Compound  Symmetry  Case  Theory  Mean outward shift of the defect site's first shell of neighbours [Å]  Largest shift of a host atom [Å]
rhombohedral In$_5$Bi  R$\bar{3}$m, rhombohedral  neutral In vacancy (8-fold site), 24-atom cell  DFT (PBE)  -0.304  0.475
A15 Mo3Si  Pm-3n  neutral Mo-on-Si antisite, 32-atom cell  DFT (PBE)  0.033  0.034
trigonal In$_2$AlSb$_3$  P3m1, trigonal  neutral Al vacancy, 24-atom cell  DFT (PBEsol)  -0.387  1.085
monoclinic Al$_{12}$As$_9$SbP$_2$  Pm, monoclinic  neutral Al vacancy (site 6 of 9), 24-atom cell  DFT (PBE)  -0.109  0.195